compound & space group & system & method & remark & result \\
\hline
monoclinic InGaZnO₄ (indium gallium zinc oxide) & P2/m & vacancy–Zn complex (Va(In)–Zn(Ga)), ordered alloy phase & HSE & the host may rearrange around Zn_Ga–v_In(-1); Zn_Ga–v_In can rearrange into a lower defect & pairing energy for E_F at midgap (> 0 is attractive) 0.04 eV \\
HoCuAl & P-62m & (11-21) surface, ending in 2 Cu over 2 Ho & r²SCAN & - & electron work function 3.45 eV \\
monoclinic CeGeI₆ & C2/m & - & HSE & - & computed monolayer band gap 1.35 eV \\
hexagonal Ru (elemental ruthenium) & P6₃/mmc & vacancy-assisted diffusion of substitutional W on Ru sites, hcp & r²SCAN & - & migration barrier for 3D diffusion 2.37 eV; max. E_TS over solute jumps 1.80 eV; E_a for diffusion 5.22 eV; formation energy ΔE_f per vacancy 2.89 eV; solute-vacancy binding energy (positive when binding is favorable) 0.04 eV \\